[r²SCAN ΔSCF on r²SCAN+rVV10 geometries] OH-terminated amorphous SiO2 (4.1 OH nm⁻²), surface O atom (bonded to Si, and to Al of the adsorbate; 2.2 Å below the adsorbate-free surface's top heavy atom) beside reacted AlHMe2 (split into C2H6Al (on O) and H (on Si)), coverage = 0.69/nm2 (remark: its lab check passed, but had no case like this; one small patch, and a learned potential made the glass; the surface is metastable, as it has a lower form; other products may be lower): core-level O 1s binding energy (from the vacuum level of the adsorbate-free surface, calibrated to one measured line) = 536.81 eV, core-level O 1s binding-energy shift (relative to the substrate's own line) = -1.39 eV, initial-state part of the O 1s shift (relative to the substrate's own line) = -1.10 eV, final-state (screening) part of the O 1s shift (relative to the substrate's own line) = -0.29 eV
[HSE06 ΔSCF on r²SCAN+rVV10 geometries] bare, unpassivated (0001) surface of the α polymorph of Al2O3, surface O atom (bonded to 2 Al, and to Si of the adsorbate; 0.1 Å above the adsorbate-free surface's top heavy atom; one of 3 alike) beside reacted SiBr4 (split into Br3Si (on Al and O) and Br (on Al)), coverage = 0.73/nm2 (remark: its lab check passed, but had no case like this; other products may be lower): core-level O 1s binding energy (from the vacuum level of the adsorbate-free surface, calibrated to one measured line) = 536.76 eV, core-level O 1s binding-energy shift (relative to the substrate's own line) = 1.52 eV
[r²SCAN ΔSCF on r²SCAN+rVV10 geometries] aminated m-HfO2(001) surface with bridging NH2 and bridging OH coverages of 3.8 and 3.8 nm⁻², respectively (remark: its lab check passed, but had no case like this; the surface is metastable, as it has a lower form): core-level O 1s binding energy (interior line, about 5 Å deep, from the vacuum level, calibrated to one measured line) = 534.71 eV